DFT results

## SrAgSi [I-4m2], Zn substituting for Ag, 1 in 10
r2SCAN results
energy of substitution: -0.25 eV

## Mg$_3$RhPt$_2$ (10-10) [P-3m1], 7.6 Å film
LDA results
electronic DOS in a window of about ±0.2 eV centered on the Fermi energy: 0.467 states/eV per atom

## Ti$_2$N$_2$S [P6$_3$/mmc]
revTPSS results
electronic DOS in a window of about ±0.4 eV centered on the Fermi energy: 0.054 states/eV per atom

## Mn$_5$Co$_3$ [Cmmm], neutral antisite Mn on the Co sublattice (next to 2 Co and 10 Mn), 32-atom cell, Mn-rich
PET-OMat-S (machine-learned potential) results
defect formation enthalpy ΔH$_f$: 0.04 eV

## CsBF$_4$ (010) [Pnma], 8.7 Å film
r2SCAN+D3(BJ)-ATM+SOC results
remark: doubtful: it includes the strain energy of another functional's geometry
surface energy per unit area: 0.21 J/m^2

## Ca$_3$Pd$_2$Au [Cmmm]
PET-OMat-S (machine-learned potential) results
heat of formation: -0.72 eV/atom

## RbCdIrCl$_6$ [P312], neutral Cl vacancy defect, 27-atom cell
r2SCAN results
average nearest-neighbor outward relaxation at the defect site: 0.133 Å
maximum host-atom displacement: 0.416 Å

## CaTlSCl [R3m], isolated sheet, 2 layers
HSE06 results
computed band gap: 1.44 eV